Computed values

BaSr₂Zn₂Ga₂ (R-3m) by r²SCAN+rVV10 → exfoliation energy (E_exf) 36.7 meV Å⁻², energy cost per atom of exfoliating a layer 90 meV per atom, N(EF) of the monolayer 0.51 per eV per atom, monolayer work function 2.49 eV, monolayer thickness between outermost atomic centers 8.67 angstrom